- bare W(110) slab, reaction Mo(PhEt)2 → C16H19Mo* + H* (by C-H scission; Mo(PhEt)2 = bis(ethylbenzene)molybdenum) at a full inhibitor layer of pyridine (bound by pyridine → C5H4N* + ½ H2; 4.7 per nm²), less one molecule per cell,, A = 1.48 nm², P = 10 Pa: transition-state theory on optB88-vdW//r2SCAN+rVV10 (remark: not checked against measurements; a spectator ligand has slipped on or left its metal; a structure isn't fully relaxed; other bonds change too; the inhibitors move aside, over an unknown barrier; with estimated vibrations) log10 γ (γ = reaction probability per collision) at 250 °C -4.7
- gas-phase formation of CH3SiH(CH3)SiH3 and CH4 from SiH(CH3)3 and SiH4 by silylation: transition-state theory with Eckart tunneling on ωB97M-V//ωB97X-D3(BJ) (remark: not checked against measurements) log10 per-collision reaction probability (HPL, 100 °C) -48.0, log10 per-collision reaction probability (HPL, 200 °C) -38.6, log10 per-collision reaction probability (HPL, 300 °C) -32.5, log10 per-collision reaction probability (HPL, 400 °C) -28.1
- gas-phase oxidative addition Ru(chd)(CO)2 + HCl → RuH(chd)Cl(CO)2, chd: 1,3-cyclohexadiene: transition-state theory with Eckart tunneling on ωB97M-V//ωB97X-D3(BJ) (remark: this method missed its lab check on rates; part of the path wasn't followed, so the barrier may be higher; a lower saddle may exist; overstated, as the saddle lies below the reactants; may be far slower at low pressure) log10 per-collision reaction probability (HPL, 100 °C) -1.3, log10 per-collision reaction probability (HPL, 200 °C) -1.9, log10 per-collision reaction probability (HPL, 300 °C) -2.3, log10 per-collision reaction probability (HPL, 400 °C) -2.6
- gas-phase reaction Hf(CH3)2Cp2 + SiH(OSiH3)3 → HfH(CH3)Cp2 + Si(CH3)(OSiH3)3, second reactant: a molecular model of a hydride; surface modeled: silica: transition-state theory with Eckart tunneling on ωB97M-V//ωB97X-D3(BJ) (remark: not checked against measurements) log10 per-collision reaction probability (HPL, 100 °C) -17.7, log10 per-collision reaction probability (HPL, 200 °C) -15.7, log10 per-collision reaction probability (HPL, 300 °C) -14.4, log10 per-collision reaction probability (HPL, 400 °C) -13.4
- amorphous Si3N4 with surface densities of 4.3 NH2 and 4.3 NH per nm², reaction N-H* + Hf(NEtMe)4 → N-Hf(NEtMe)3* + HNEtMe (Hf(NEtMe)4 = tetrakis(ethylmethylamido)hafnium) at a full inhibitor layer of acetylacetone (enol) (bound by Hacac + NH2* → C5H7O2* + NH3; 3.4 per nm²), less one molecule per cell,, A = 1.16 nm², P = 10 Pa: transition-state theory on ωB97M-V//r2SCAN+rVV10 (remark: not checked against measurements; from a constrained structure, not a true saddle; its edge-sharing tetrahedra may be unusually reactive; one patch of a glass that a learned potential made; the slab has a lower form; with estimated vibrations) log10 γ (γ = reaction probability per collision) at 250 °C -21.4
- abstraction reaction MoO2Cl2 + CH3 → MoO2Cl + CH3Cl in the gas phase: transition-state theory with Eckart tunneling on ωB97M-V//ωB97X-D3(BJ) (remark: not checked against measurements) log10 per-collision reaction probability (HPL, 100 °C) -12.3, log10 per-collision reaction probability (HPL, 200 °C) -10.6, log10 per-collision reaction probability (HPL, 300 °C) -9.4, log10 per-collision reaction probability (HPL, 400 °C) -8.6
- gas-phase reaction SiCl3(CH2CH2CH3) + SiH3NHSiH3 → SiCl2(N(SiH3)2)(CH2CH2CH3) + HCl, second reactant: a molecular model of an imide bridge; surface modeled: silicon nitride: transition-state theory with Eckart tunneling on ωB97M-V//ωB97X-D3(BJ) (remark: not checked against measurements; part of the path wasn't followed, so the barrier may be higher) log10 per-collision reaction probability (HPL, 100 °C) -17.5, log10 per-collision reaction probability (HPL, 200 °C) -15.3, log10 per-collision reaction probability (HPL, 300 °C) -13.9, log10 per-collision reaction probability (HPL, 400 °C) -12.8
- hydroxylated monoclinic ZrO2 (-111) surface with a bridging OH density of 4.5 nm⁻², reaction OH* + BuPO3H2 → O2P(OH)Bu* + H2O (BuPO3H2 = butylphosphonic acid), A = 1.33 nm², P = 10 Pa: transition-state theory on r2SCAN+rVV10 (remark: this method missed its lab check on sticking probabilities; an upper limit; no saddle was found; with estimated vibrations) log10 γ (γ = reaction probability per collision) at 250 °C 0.0
- gas-phase reaction Hf(CH3O)3Cp + SiH3NHSiH3 → Hf(N(SiH3)2)(CH3O)2Cp + CH3OH, second reactant: a molecular model of an imide bridge; surface modeled: silicon nitride: transition-state theory with Eckart tunneling on ωB97M-V//ωB97X-D3(BJ) (remark: not checked against measurements) log10 per-collision reaction probability (HPL, 100 °C) -11.3, log10 per-collision reaction probability (HPL, 200 °C) -10.5, log10 per-collision reaction probability (HPL, 300 °C) -9.9, log10 per-collision reaction probability (HPL, 400 °C) -9.5
- gas-phase reaction Al(CH3CH(CH3)O)(CH3)2 + HOSiH2OSiH2OH → Al(OSiH2OSiH2OH)(CH3)2 + CH3CH(CH3)OH, path: proton relay through the neighboring OH; second reactant: a molecular model of a pair of neighbouring silanols; surface modeled: silica: transition-state theory with Eckart tunneling on ωB97M-V//ωB97X-D3(BJ) (remark: not checked against measurements; in ωB97M-V at 300 °C it's limited by collisions, so only an upper bound; the direct proton transfer may be lower; overstated, as the saddle lies below the reactants) log10 per-collision reaction probability (HPL, 100 °C) 0.0, log10 per-collision reaction probability (HPL, 200 °C) 0.0, log10 per-collision reaction probability (HPL, 300 °C) -0.2, log10 per-collision reaction probability (HPL, 400 °C) -1.1
- gas-phase reaction HfI4 + Si(OOH)(OSiH3)3 → Hf(OOSi(OSiH3)3)I3 + HI, second reactant: a molecular model of a hydroperoxide; surface modeled: silica: transition-state theory with Eckart tunneling on ωB97M-V//ωB97X-D3(BJ) (remark: not checked against measurements; another of the model's groups binds in the highest saddle, which may lie too low; overstated, as the saddle lies below the reactants) log10 per-collision reaction probability (HPL, 100 °C) -3.6, log10 per-collision reaction probability (HPL, 200 °C) -4.4, log10 per-collision reaction probability (HPL, 300 °C) -4.9, log10 per-collision reaction probability (HPL, 400 °C) -5.2
- bare Cu(111) slab, reaction SiH3(nBu) → SiH2(nBu)* + H* (SiH3(nBu) = butylsilane), A = 0.88 nm², P = 10 Pa: transition-state theory on optB88-vdW//r2SCAN+rVV10 (remark: r2SCAN+rVV10 missed its lab check on sticking probabilities; no saddle was found) log10 γ (γ = reaction probability per collision) at 250 °C 0.0
- vapor-phase conversion of SiH2I2 and AlH3 into SiH3I and AlH2I by exchange of ligands: transition-state theory with Eckart tunneling on ωB97M-V//ωB97X-D3(BJ) (remark: not checked against measurements; overstated, as the saddle lies below the reactants) log10 per-collision reaction probability (HPL, 100 °C) -5.2, log10 per-collision reaction probability (HPL, 200 °C) -5.0, log10 per-collision reaction probability (HPL, 300 °C) -4.9, log10 per-collision reaction probability (HPL, 400 °C) -4.7
- vapor-phase conversion of Ta(CH3)3Cl2 and Si2H6 into TaH(CH3)2Cl2 and CH3SiH2SiH3 by exchange of ligands: transition-state theory with Eckart tunneling on ωB97M-V//ωB97X-D3(BJ) (remark: not checked against measurements) log10 per-collision reaction probability (HPL, 100 °C) -22.2, log10 per-collision reaction probability (HPL, 200 °C) -18.8, log10 per-collision reaction probability (HPL, 300 °C) -16.5, log10 per-collision reaction probability (HPL, 400 °C) -14.9
- gas-phase protolysis Ir(acac)(cod) + N2H4 → Ir(NH2NH)(cod) + Hacac, Hacac: acetylacetone (enol), acac: acetylacetonate, cod: 1,5-cyclooctadiene: transition-state theory with Eckart tunneling on ωB97M-V//ωB97X-D3(BJ) (remark: this method missed its lab check on rates) log10 per-collision reaction probability (HPL, 100 °C) -16.7, log10 per-collision reaction probability (HPL, 200 °C) -14.3, log10 per-collision reaction probability (HPL, 300 °C) -12.8, log10 per-collision reaction probability (HPL, 400 °C) -11.6
- gas-phase silylation Ir(acac)(CO)2 + SiHCl3 → Ir(SiCl3)(CO)2 + Hacac, Hacac: acetylacetone (enol), acac: acetylacetonate: transition-state theory with Eckart tunneling on ωB97M-V//ωB97X-D3(BJ) (remark: not checked against measurements) log10 per-collision reaction probability (HPL, 100 °C) -15.9, log10 per-collision reaction probability (HPL, 200 °C) -13.6, log10 per-collision reaction probability (HPL, 300 °C) -12.2, log10 per-collision reaction probability (HPL, 400 °C) -11.1
- the gas-phase insertion SiHCl3 + SiF2 → SiHCl2SiClF2: transition-state theory with Eckart tunneling on ωB97M-V//ωB97X-D3(BJ) (remark: this method missed its lab check on rates; may be far slower at low pressure) log10 per-collision reaction probability (HPL, 100 °C) -15.4, log10 per-collision reaction probability (HPL, 200 °C) -13.3, log10 per-collision reaction probability (HPL, 300 °C) -11.9, log10 per-collision reaction probability (HPL, 400 °C) -10.9
- vapor-phase conversion of Ga(CH3)3 and Si2H6 into GaH(CH3)2 and CH3SiH2SiH3 by exchange of ligands: transition-state theory with Eckart tunneling on ωB97M-V//ωB97X-D3(BJ) (remark: not checked against measurements) log10 per-collision reaction probability (HPL, 100 °C) -21.4, log10 per-collision reaction probability (HPL, 200 °C) -18.0, log10 per-collision reaction probability (HPL, 300 °C) -15.8, log10 per-collision reaction probability (HPL, 400 °C) -14.2
- bare (100) face of TiN, reaction [C2H5S]* + MoO2Cl2 → Cl* + [C2H5S]MoO2Cl at a full inhibitor layer of ethanethiol (bound by EtSH → C2H5S* + ½ H2; 5.0 per nm²), A = 1.78 nm², P = 10 Pa: transition-state theory on optB88-vdW//r2SCAN+rVV10 (remark: not checked against measurements; an upper limit; with estimated vibrations) log10 γ (γ = reaction probability per collision) at 400 °C -0.1
- insertion channel of the gas-phase SiCl2 + WOF4 reaction leading to WO(SiCl2F)F3: transition-state theory with Eckart tunneling on ωB97M-V//ωB97X-D3(BJ) (remark: this method missed its lab check on rates; overstated, as the saddle lies below the reactants; may be far slower at low pressure) log10 per-collision reaction probability (HPL, 100 °C) -4.1, log10 per-collision reaction probability (HPL, 200 °C) -4.4, log10 per-collision reaction probability (HPL, 300 °C) -4.5, log10 per-collision reaction probability (HPL, 400 °C) -4.6
- the gas-phase abstraction CoCl2 + H → CoCl + HCl: transition-state theory with Eckart tunneling on ωB97M-V//ωB97X-D3(BJ) (remark: not checked against measurements; in ωB97M-V at 300 °C it's limited by collisions, so only an upper bound; overstated, as the saddle lies below the reactants) log10 per-collision reaction probability (HPL, 100 °C) 0.0, log10 per-collision reaction probability (HPL, 200 °C) 0.0, log10 per-collision reaction probability (HPL, 300 °C) 0.0, log10 per-collision reaction probability (HPL, 400 °C) 0.0
- protonolysis reaction SiHCl3(g) + N2H4(g) → SiHCl2NHNH2(g) + HCl(g): transition-state theory with Eckart tunneling on ωB97M-V//ωB97X-D3(BJ) (remark: this method missed its lab check on rates) log10 per-collision reaction probability (HPL, 100 °C) -10.7, log10 per-collision reaction probability (HPL, 200 °C) -9.5, log10 per-collision reaction probability (HPL, 300 °C) -8.8, log10 per-collision reaction probability (HPL, 400 °C) -8.2
- disordered RuO2 layer on Ru(0001), with 3.8 OH per nm² (a model of ruthenium's native oxide), reaction OH* + aniline → NHPh* + H2O, 1.57 nm² cell, gas at 10 Pa: transition-state theory on optB88-vdW//r2SCAN+rVV10 (remark: r2SCAN+rVV10 missed its lab check on sticking probabilities; a lower path may exist; its electronic state is in doubt; no saddle was found; one patch of a glass that a learned potential made) log10 γ (γ = reaction probability per collision) at 250 °C -1.3
- a-SiO2 with a surface OH coverage of 4.1 per nm², reaction O-H* + RuCp2 → O-Ru(C5H5)* + CpH (RuCp2 = bis(cyclopentadienyl)ruthenium), A = 1.45 nm², P = 10 Pa: transition-state theory on r2SCAN+rVV10 (remark: this method missed its lab check on sticking probabilities; one patch of a glass that a learned potential made; the reference surface relaxed to a lower form; the slab has a lower form) log10 γ (γ = reaction probability per collision) at 250 °C -14.6